Simulation summary

| Crystal | Space group | System | experiment | Theory | Remark | ΔH_f [eV per atom] |
|---|---|---|---|---|---|---|
| MgSb2TiS6 | R3, No. 146 | - | - | SevenNet-l3i5 (machine-learned potential) | - | -0.8 |
| BiRuSc2O6 | R3, No. 146 | - | - | GGA-PBE | - | -2.2 |
| ordered SrHf0.5Zr0.5O3 | Fm-3m, No. 225 | - | - | GGA-PBE | - | -3.3 |
| cubic perovskite barium stannate | - | - | - | GGA-PBEsol | - | -2.3 |
| ordered SnSe0.5S0.5 | P4/mmm, No. 123 | - | - | PET-OMat-S (machine-learned potential) | - | -0.4 |
| β-germanium nitride | - | - | Ge3N4 (phase not stated): formation enthalpy = -15.1 kcal/mol, or -0.0935 eV/atom (298 K) | PBE+D3 | doubtful: it includes the strain energy of another functional's geometry | 0.0 |
| Cu2ZnSnS3Se | C2, No. 5 | - | - | r²SCAN | - | -0.6 |
| FePtPdNi | Cmmm, No. 65 | - | - | GGA-PBE | - | -0.1 |
| GeZnO2 | P3m1, No. 156 | - | - | GGA-PBE | - | -1.0 |
| BaCuSnSe4 | I4mm, No. 107 | - | - | revPBE | - | -0.6 |
| ordered Si1.5Ge0.5C | Cmc21, No. 36 | - | - | GGA-PBEsol | - | 0.1 |
| SnHfO2S | P4/mmm, No. 123 | - | - | SevenNet-0 (machine-learned potential) | - | -1.9 |
| anticotunnite sodium sulfide | - | - | Na2S (Fm-3m): formation enthalpy = -89.8 kcal/mol (291 K) | DFT-LDA | - | -1.1 |
| Li8VO5F | P63, No. 173 | - | - | PBE+U | - | -2.3 |
| Si2CGe | Pmn21 | - | - | GGA-PBEsol | - | 0.1 |
| LiFeNbO4 | Imma, No. 74 | ferromagnetic | - | DFT-LDA | doubtful: it includes the strain energy of another functional's geometry | -2.4 |
| ordered Cd0.8Zn0.2Se | Imm2, No. 44 | - | - | PBE+D3 | - | -0.7 |
| ordered Sn0.3Si0.2Ge0.5 | R3m, No. 160 | - | - | MACE-MPA-0 (machine-learned potential) | - | 0.1 |
| NbWAl6 | P4/mmm, No. 123 | - | - | r²SCAN | doubtful: it includes the strain energy of another functional's geometry | -0.3 |
| Ir2Co5Ni | C2/m, No. 12 | - | - | MACE-MPA-0 (machine-learned potential) | - | 0.0 |
| SrSnO2 | P21/m | - | - | r²SCAN | doubtful: it includes the strain energy of another functional's geometry | -2.2 |
| KZn2Al2 | I4/mmm, No. 139 | - | - | r²SCAN+D3(BJ) | doubtful: it includes the strain energy of another functional's geometry | 0.1 |
| V6PN2 | P-31m, No. 162 | - | - | revTPSS | doubtful: it includes the strain energy of another functional's geometry | -0.7 |
| Li2TaSbO6 | P4/m, No. 83 | - | - | GGA-PBE | - | -2.0 |
| SnSi7 | Cm | - | - | GGA-PBE | doubtful: it includes the strain energy of another functional's geometry | 0.1 |
| Bi2SbS3 | P3m1, No. 156 | - | - | DFT-LDA | - | -0.3 |
| MnI2O6 | P21, No. 4 | - | MnI2O6 (phase not stated): formation enthalpy = -160 kcal/mol (298 K) | PBE+U | - | -1.2 |
| ZrNbTi2Si4 | Cmmm, No. 65 | - | - | GGA-PBEsol | - | -0.6 |
| Na2ScTa2O8 | P4/mmm, No. 123 | - | - | GGA-PBE | - | -2.2 |
| NaLiO | P63/mmc, No. 194 | - | - | SCAN | - | -1.7 |
| Zn3InAlO6 | R3m | - | - | revPBE | doubtful: it includes the strain energy of another functional's geometry | -1.5 |
| HgAl2S4 | I-4, No. 82 | - | - | SCAN | doubtful: it includes the strain energy of another functional's geometry | -1.0 |